{"compound": "CH3I/Ru(0001) adsorption system", "method": "rev-vdW-DF2", "remark": "this method missed its lab check on binding energies", "G_ads (harmonic), 10 Pa, 200 °C [eV]": -0.18, "G_ads (harmonic), 10 Pa, 300 °C [eV]": 0.04, "G_ads (harmonic), 10 Pa, 400 °C [eV]": 0.26}
{"compound": "CO2 adsorbed on Mo(111)", "method": "RPBE//rev-vdW-DF2", "remark": "the same calculation in rev-vdW-DF2 missed its lab check on binding energies", "G_ads (harmonic), 10 Pa, 200 °C [eV]": -0.14, "G_ads (harmonic), 10 Pa, 300 °C [eV]": 0.11, "G_ads (harmonic), 10 Pa, 400 °C [eV]": 0.35}
{"compound": "SiO on Ni-terminated δ-Ni2Si(100), axes b < a < c", "method": "r2SCAN+rVV10//rev-vdW-DF2", "remark": "the same calculation in rev-vdW-DF2 missed its lab check on binding energies", "G_ads (harmonic), 10 Pa, 200 °C [eV]": -1.70, "G_ads (harmonic), 10 Pa, 300 °C [eV]": -1.45, "G_ads (harmonic), 10 Pa, 400 °C [eV]": -1.21}
{"compound": "MoOI* on Si-terminated t-MoSi2(112)", "method": "RPBE//rev-vdW-DF2", "remark": "the same calculation in rev-vdW-DF2 missed its lab check on binding energies", "G_ads (harmonic), 10 Pa, 200 °C [eV]": -3.16, "G_ads (harmonic), 10 Pa, 300 °C [eV]": -2.85, "G_ads (harmonic), 10 Pa, 400 °C [eV]": -2.55}
{"compound": "AlBr adsorbed on Al-terminated γ-TiAl(110)", "method": "rev-vdW-DF2", "remark": "this method missed its lab check on binding energies", "G_ads (harmonic), 10 Pa, 200 °C [eV]": -1.17, "G_ads (harmonic), 10 Pa, 300 °C [eV]": -0.93, "G_ads (harmonic), 10 Pa, 400 °C [eV]": -0.70}
{"compound": "AlH2F* on Al-terminated Al3Ta(110)", "method": "rev-vdW-DF2", "remark": "this method missed its lab check on binding energies", "G_ads (harmonic), 10 Pa, 200 °C [eV]": -0.73, "G_ads (harmonic), 10 Pa, 300 °C [eV]": -0.47, "G_ads (harmonic), 10 Pa, 400 °C [eV]": -0.21}
{"compound": "SiCl3CH3/Ni(111) adsorption system", "method": "r2SCAN+rVV10//rev-vdW-DF2", "remark": "the same calculation in rev-vdW-DF2 missed its lab check on binding energies", "G_ads (harmonic), 10 Pa, 200 °C [eV]": 0.58, "G_ads (harmonic), 10 Pa, 300 °C [eV]": 0.81, "G_ads (harmonic), 10 Pa, 400 °C [eV]": 1.05}
{"compound": "adsorbed HF on Si-terminated C54-TiSi2(111)", "method": "rev-vdW-DF2", "remark": "this method missed its lab check on binding energies", "G_ads (harmonic), 10 Pa, 200 °C [eV]": 0.71, "G_ads (harmonic), 10 Pa, 300 °C [eV]": 0.90, "G_ads (harmonic), 10 Pa, 400 °C [eV]": 1.08}